1T-HfS2 was studied in optB88-vdW, where its elastic stiffness constant C33 equals 42.53 GPa, its elastic stiffness constant C44 equals 10.83 GPa and its VRH Poisson's ratio equals 0.228.
Within SevenNet-l3i5 (machine-learned potential), Cd6S3Se2Te (space group P3m1) (-1.5% biaxial strain in the (0001) plane) is found to have a volume of 28.5 Å^3/atom.
tetragonal GeO2 (biaxially strained by +2% in the (100) plane, cell otherwise fixed) was studied in PBEsol, where its direction-averaged hole mass m_h (harmonic mean) equals 1.401 mₑ, its E_strain equals 12.86 meV per atom and its average in-plane normal stress (+ tensile, − compressive) equals 10.62 GPa.
Within RPBE, the iron cobalt nickel boride FeCoNi2B2 (space group Fmm2, No. 42) (-1.2% [010] uniaxial strain) is found to have a density of electronic states g(E) within roughly 0.2 eV on either side of the Fermi level of 0.893 states/eV per atom, a spin polarization near E_F of -38.26 % and a largest on-site spin moment of 1.919 Bohr magnetons.
Within r²SCAN, a two-dimensional (2D) nanosheet of BiSbTe3 is found to have a theoretical energy gap of 0.98 eV.
the Ni-Cu compound Ni3Cu (space group R-3m, No. 166) was studied in BLYP (remark: doubtful: it includes the strain energy of another functional's geometry), where its E_form equals 0.02 eV atom⁻¹.
Within PBEsol, Ge3Si11 (space group R3m, No. 160) (+0.5% [0001] uniaxial strain) is found to have a mean lateral strain ε_lat of -0.085 %.
Within PET-MAD-S 1.6 (machine-learned potential), HfZrC2 (space group P4/mmm) is found to have a volume of 12.8 Å^3/atom.
Within r²SCAN, HInO2 (space group Pmn21, No. 31) is found to have a direction-averaged hole mass m_h (harmonic mean) of 1.120 mₑ.
the zirconium telluride ZrTe2 (space group Pa-3, No. 205) was studied in r2SCAN+D3(BJ), where its volume equals 30.1 Å^3/atom.
Within PBEsol, RuAsP (space group Pmn21, No. 31) is found to have a m_e* of 0.72 mₑ.
TaWSSe3 (space group P3m1, No. 156) (ε_biax = +1.5% in the (0001) plane) was studied in PBEsol, where its density of electronic states g(E) within roughly 0.2 eV on either side of the Fermi level equals 0.436 states/eV per atom.